DFT results

compound, case, method, remark, result
amorphous SiO2 with 4.1 OH/nm², "reaction O-H* + SiMe3(NC4H8) → O-SiMe2(NC4H8)* + CH4 (first ligand exchange), 1.45 nm² surface cell", RPBE//r2SCAN+rVV10, r2SCAN+rVV10 missed its lab check on barriers; a barrierless path may exist; one patch of a glass that a learned potential made; the reference surface relaxed to a lower form, "energy barrier measured from the adsorbed state 1.84 eV; ETS relative to separated reactants 1.72 eV; Ea,rev (from adsorbed products) 2.76 eV"
"Si(111), with one H on each top Si atom", "etch step (*Si)GeH3 + HCl(g) → *SiH + GeH3Cl(g) (HCl breaking the last Ge-Si back bond), 1.15 nm² cell", RPBE//r2SCAN+rVV10, r2SCAN+rVV10 missed its lab check on barriers, "energy barrier from the adsorbed state 1.82 eV; transition state energy with respect to the separated reactants 1.88 eV; reverse activation barrier relative to the adsorbed products 2.23 eV; highest overall barrier between any state and a later state, with the desorption step counted 1.88 eV"